First-principles data

compound, symmetry, theory, result
Ta3SeBr7, "P3m1, No. 156", r²SCAN+rVV10, field gradient Vzz (Ta) -19.7 ×10²¹ V/m²; field gradient's asymmetry (Ta) 0.08; quadrupole coupling size (Ta) 1511 MHz; highest NQR line (Ta) 324 MHz; field gradient Vzz (Se) 0.42 ×10²¹ V/m²; field gradient's asymmetry (Se) 0.00
Mg2Ni3IrSi4, P-4m2, DFT (r2SCAN), interband ε2 (0.5 eV) 53; interband ε2 (0.75 eV) 52; interband ε2 (1 eV) 30; interband ε2 (1.25 eV) 26; interband ε2 (1.5 eV) 30; interband ε2 (2 eV) 20